Computed values

| Compound | System | Theory | Remark | Result |
|---|---|---|---|---|
| amorphous In-Ga-Zn oxide (In:Ga:Zn = 2:3:1) | In atom (bonded to 6 O at 2.09 to 2.36 Å), defect-free, quenched sample 3 | r2SCAN | such values missed their lab check, which had only other elements; a learned potential made the glass | quadrupole coupling C_Q of ¹¹⁵In -88 MHz; field-gradient asymmetry η 0.77 |
| amorphous In-Ga mixed oxide with a molar In-to-Ga ratio of 1:2 | In atom (bonded to 6 O; 3.19 Å from the defect) at interstitial H (charge +1; as a hydroxyl; nearest metals Ga at 2.5 Å, In at 2.9 Å, In at 2.9 Å, Ga at 3.0 Å and Ga at 3.2 Å) | LAK on r²SCAN geometries | such values missed their lab check, which had only other elements; a learned potential made the glass; the structure isn't a minimum in HSE06; the sign means little, as η is near 1 | quadrupole coupling C_Q of ¹¹⁵In 187 MHz |